Simulation summary

| crystal | symmetry | method | result |
|---|---|---|---|
| rhombohedral intermetallic Y2AgZn16 | R3m | r2SCAN | mean Bader charge on yttrium atoms 1.63 e; mean Bader charge on silver atoms -0.47 e; mean Bader charge on zinc atoms -0.17 e |
| orthorhombic magnesium palladium oxide (MgPd3O6) | Cmmm | r2SCAN | mean Bader charge on magnesium atoms 1.77 e; mean Bader charge on palladium atoms 1.32 e; mean Bader charge on oxygen atoms -0.96 e |